Tl$_{2}$ClI, two-dimensional (2D) nanosheet, ε$_{biax}$ = +3% in plane; HSE06@PBE (remark: doubtful); valence band maximum below the vacuum level: 5.80 eV
BiInSe$_{3}$, two-dimensional (2D) nanosheet, ε$_{biax}$ = -0.8% in plane; HSE06@PBE (remark: doubtful); valence band maximum below the vacuum level: 6.55 eV